| formula | system | theory | remark | result |
|---|---|---|---|---|
| TiO$_{2}$ (amorphous) | reaction Ti-O + HF → Ti-F + H-O of one molecule with one Ti-O bond, at one 1.79 Å bond picked for a low product, with the attacked Ti bonded to 5 O, and the leaving O to 2 Ti at an angle of 138° to the bond, before the molecule comes | r2SCAN+rVV10 | a learned potential made the glass | Bader charge on the attacked Ti atom 2.27 e; QTAIM charge of the leaving O atom -1.07 e |
| TiSi$_{2}$O$_{6}$ (amorphous) | reaction Ti-O + H2O → Ti-OH + H-O of one molecule with one Ti-O bond, at one 1.8 Å bond picked as typical, with the attacked Ti bonded to 5 O, and the leaving O to 1 Si and 1 Ti at an angle of 123° to the bond, before the molecule comes | r2SCAN+rVV10 | a learned potential made the glass | Bader charge on the attacked Ti atom 2.31 e; QTAIM charge of the leaving O atom -1.35 e |
| amorphous SrTiO3 | reaction Ti-O + H2O → Ti-OH + H-O of one molecule with one Ti-O bond, at one 1.8 Å bond picked for a low transition state, with the attacked Ti bonded to 5 O, and the leaving O to 1 Ti and 3 Sr at angles of 100°, 100° and 106° to the bond, at the transition state | r2SCAN+rVV10 | a learned potential made the glass; other bonds change too; the attacked bond doesn't fully break; a higher saddle may lie on the way | Bader charge on the attacked Ti atom 2.29 e; QTAIM charge of the leaving O atom -1.34 e; partial charge (Bader) on the molecule's O -1.36 e; transferred-H Bader charge 0.60 e |